Computed values

Within r2SCAN+rVV10, cubic Laves phase YPt2 (110)/cubic ZnS (110) is found to have a shortest distance across the interface of 2.31 angstrom and an interfacial dipole energy of -0.401 eV. body-centered tetragonal In (110)/hexagonal PbI2 (0001) was studied in r2SCAN+rVV10, where its shortest distance across the interface equals 3.71 angstrom and its interfacial dipole energy equals 0.111 eV.